Computed values

Q: What does transition-state theory on ωB97M-V//PBE0-D3(BJ) give for the gas-phase reaction HfCp2Cl2 + H2O → HfCp2Cl(OH) + HCl (remark: not checked against measurements; the saddle lies below the separated products; the barrier from the reactants' complex may be much higher)?
A: The log10 of the pseudo-first-order rate constant in s⁻¹ at 100 Pa of co-reactant and 200 °C is -1.0, the log10 of the pseudo-first-order rate constant in s⁻¹ at 100 Pa of co-reactant and 300 °C is -0.5 and the log10 of the pseudo-first-order rate constant in s⁻¹ at 100 Pa of co-reactant and 400 °C is -0.1.